Calculated properties

r²SCAN run on Li5Mn4O10 [P1] finished: computed band gap = 1.4 eV
r²SCAN run on NaMn2TlAs2 [P4/nmm] finished: density = 5.99 g/cm³, energy above competing phases = -5 meV/atom, cohesive energy = 3.06 eV/atom
GGA-PBE run on La4BiO4I [Cmmm] finished: computed band gap = 1.4 eV
r2SCAN+rVV10 run on NaAgO2 [Cmcm] finished: volume = 14 Å³/atom